Simulation summary

compound, symmetry, theory, result
tetragonal La₂Pd₄AgZn₃, P4̄m2, DFT (r2SCAN), Ag 4d orbital occupancy per atom 9.8; occupied Ag 4d band center relative to the Fermi level -4.98 eV; Zn 3d orbital occupancy per atom 10; occupied Zn 3d band center relative to the Fermi level -7.33 eV
β-lithium aluminum hexafluoride, -, DFT (r2SCAN), Al 3p orbital occupancy per atom 0.5; Al 3p-band center vs. VBM (occupied states) -2.98 eV; F 2p orbital occupancy per atom 5.8; F 2p-band center vs. VBM (occupied states) -1.62 eV